First-principles data

PBEsol+DMFT at 600 K with a fixed double counting, paramagnetic run on awaruite (FeNi3), double counting: fixed, kelvin: 600 finished: paramagnet's gap by DMFT = 0.0 eV, paramagnet's largest lasting local moment along one axis by DMFT = 2.6 μB, largest instantaneous local moment along one axis by DMFT = 2.78 μB
DFT-r2SCAN run on tetragonal Sr2CdSi2O7 in P-42_1m, tetragonal finished: formation energy = -2.92 eV per atom
DFT-r2SCAN run on rhombohedral intermetallic V2Mo2Os in R-3m, rhombohedral finished: formation energy = -0.25 eV per atom
DFT-PBEsol run on rhombohedral Y2PoS in R-3m, rhombohedral finished: resistivity at 300 K of a square wire 8 nm wide = 111.5 μΩ cm
DFT-PBEsol run on tetragonal intermetallic BaTl2Ga2 in I4/mmm, tetragonal finished: logarithmic mean energy of the phonons that couple = 8.3 meV, London penetration depth without defects = 55 nm, coherence length without defects = 4521 nm, product of λ and the phonons' mean square energy = 47 meV²
r²SCAN+rVV10 run on cubic PdBiPo in P2_13, cubic finished: volume = 26.2 Å³ per atom
DFT-r2SCAN run on δ-lithium aluminate (remark: without LO-TO splitting) finished: highest zone-center phonon frequency = 654 cm⁻¹
anisotropic Eliashberg theory in r²SCAN run on orthorhombic lithium platinum hydride (Li2PtH3) in Immm, orthorhombic finished: superconducting temperature by anisotropic Eliashberg theory in r2SCAN = 0.3 K
DFT-r2SCAN run on K3Sm(BO3)2 in Pnma (remark: 4f moments left out) finished: net magnetic moment = 0.00 μB per atom
r²SCAN+rVV10 run on trigonal CdSb7As in P3m1, trigonal finished: volume = 28.5 Å³ per atom
DFT-PBE run on cubic intermetallic NaBa in Pm-3m, cubic finished: volume = 51.7 Å³ per atom
linear response in PBEsol run on hexagonal calcium gallium aluminum silicide (Ca2GaAlSi2) in P-6m2, hexagonal finished: electron-phonon coupling λ = 0.60
at 0 K, r²SCAN run on NaCd(NO2)3 in R3 finished: largest clamped Pockels coefficient r = 4.34 pm/V, largest clamped n³r = 18.5 pm/V, clamped n³r over the permittivity along the field in the best direction = 2.60 pm/V
DFT-r2SCAN run on PbSb2O6-type calcium metaantimonate in P-31m, trigonal finished: net magnetic moment = 0.00 μB per atom
r²SCAN+rVV10 run on alpha-NaFeO2-type SrHfN2 finished: net magnetic moment = 0.00 μB per atom
DFT-r2SCAN run on orthorhombic intermetallic SrMgAu in Pnma, orthorhombic finished: width of the clear window above the lowest plasmon = 0.00 eV, width of the hyperbolic range of photon energy = 0.00 eV, chroma C* = 2, lightness L* = 85, redness a* = 2, yellowness b* = -2
linear response in r²SCAN run on LiCu2P2 in I4/mmm finished: electron-phonon coupling λ = 0.22
anisotropic Eliashberg theory in r²SCAN run on tetragonal yttrium ruthenium silicide (YRu2Si2) in I4/mmm, tetragonal finished: superconducting temperature by anisotropic Eliashberg theory in r2SCAN = 0.0 K
r²SCAN+rVV10 run on rhombohedral lithium beryllium antimonide (LiBeSb) in R3m, rhombohedral finished: density = 4.54 g/cm³, energy above competing phases = 9 meV/atom, cohesive energy = 3.10 eV/atom
r²SCAN+rVV10 run on orthorhombic lithium orthoniobate in Pmn2_1, orthorhombic finished: formation energy = -2.62 eV per atom
PBEsol, Reuss's bound at 300 K run on rhombohedral Y2Th2SbAs3 in R-3m, rhombohedral finished: Reuss bulk modulus at 300 K by PBEsol = 86 GPa
r²SCAN+rVV10 run on orthorhombic calcium platinum phosphide (CaPtP2) in Cmcm, orthorhombic finished: volume = 18.9 Å³ per atom
r²SCAN, of the electrons alone, at long wavelengths run on cotunnite-type barium bromide chloride finished: birefringence = 0.006, refractive index = 1.826
r²SCAN+rVV10 run on monoclinic KPb2SbTe4 in C2/m, monoclinic finished: net magnetic moment = 0.00 μB per atom